Calculated properties

Crystal  Symmetry  Functional  Net magnetic moment [μB/atom]
Sc$_{3}$Zr$_{5}$N$_{8}$  R-3m  r2SCAN  0.00
NaN  Pnma  r2SCAN  0.00
RuBe$_{2}$Si  Fm-3m  r2SCAN  0.00
CaIn$_{2}$Te$_{3}$  P-3m1  r²SCAN+rVV10  0.00
Li$_{3}$Ta$_{3}$OS$_{2}$F$_{12}$  P4/n  r²SCANh  0.00
CaSn$_{3}$S$_{4}$  R-3m  r2SCAN  0.00
Mg$_{6}$TiO$_{8}$  Fm-3m  r2SCAN  0.00
ScRu$_{3}$B$_{2}$  P6/mmm  r2SCAN  0.00